Simulation summary

Within r2SCAN, Mg2Pt4Si3 (space group No. 64) is found to have an interband ε2 (0.5 eV) of 79, an interband ε2 (0.75 eV) of 50, an interband ε2 (1 eV) of 34, an interband ε2 (1.25 eV) of 23, an interband ε2 (1.5 eV) of 19 and an interband ε2 (2 eV) of 14.
Within r²SCAN shifted to the HSE06 gap, SrPbGeO5 (space group No. 15) is found to have a refractive index at long wavelengths of 1.95, an electronic permittivity of 3.81, a refractive index at 589 nm of 2.02, a birefringence at long wavelengths of 0.057, a birefringence at 589 nm of 0.058 and a Abbe number of 18.